Within r2SCAN+U, K2CoNpO6 (I4/mmm) is found to have a volume of 14.4 Å³ per atom.
Ni6Pt2Sb (P-1) was studied in r2SCAN meta-GGA, where its states at Fermi level with spin-orbit coupling equals 1.01 per eV per atom.